First-principles data

Within PBEsol, the (100) surface of CoNiCu (P4/nmm) (3.7 Å film) is found to have a net spin moment of 0.80 μ_B/atom.
Within PBEsol, cubic ordered In0.75Ga0.25As (Pm-3m) is found to have a density of states N(E) averaged over approximately EF ± 0.4 eV of 0.506 states/eV per atom.
As_Sn in rhombohedral Sn6Cu5Au (R-3) (substitution level 1/12) was studied in HSE06, where its energy of substitution equals 0.31 eV.
Within HSE06, the (10-10) surface of rhombohedral Ni3Co (R-3m) (4.9 Å slab) (remark: doubtful: the cells may be in different spin or electronic states, so their differences needn't come from the stated change) is found to have a net spin moment of 1.18 μ_B/atom.
Within PBEsol, rhombohedral VSc3O6 (R-3) is found to have a stiffness matrix element C13 of 147.6 GPa, a stiffness matrix element C33 of 243.5 GPa, a stiffness matrix element C44 of 72.15 GPa, a largest on-site spin moment of 1.587 Bohr magnetons and a Poisson's ratio from the Hill-averaged bulk and shear moduli of 0.329.
monoclinic V2TiBaO8 (C2/m) was studied in r2SCAN, where its ΔEf equals -2.98 eV atom⁻¹.
Sb_Si (next to 2 Ag and 1 Si) in monoclinic Ag2Y3Si4 (C2/m) (substitution level 1/12) was studied in LDA, where its density of states N(E) averaged over approximately EF ± 0.4 eV equals 0.379 states/eV per atom.
Within r2SCAN, orthorhombic ordered NiGe0.5Si0.5 (Pmc21) is found to have an average volume per atom of 12.6 Å^3/atom.
Within r2SCAN, monoclinic AgPd8 (C2/m) is found to have a density of states N(E) averaged over approximately EF ± 0.4 eV of 1.566 states/eV per atom.
monoclinic BiPt2SbSe2 (Pm) was studied in LDA (remark: doubtful: the average over energy may be far from the value at the Fermi level itself, and can even change the other way), where its density of states N(E) averaged over approximately EF ± 0.4 eV equals 0.439 states/eV per atom.
Within HSE06, Re_Mn in tetragonal Ga2ZnMn (P4/mmm) (substitution level 1/8) is found to have an energy of substitution of 1.21 eV.
The (001) surface of orthorhombic Al3Ru6Nb2Ti (Immm) (6.5 Å slab) was studied in HSE12s, where its calculated energy band gap equals 0.00 eV.